Computed values

DFT (PBE) predicts that Nb2TiMoS8 (space group Pm) (remark: doubtful: the cell and its end members may not have kept one structure) has a mixing energy relative to NbTiS4 and NbMoS4 in the Pmn21 structure of 9.603 meV/atom.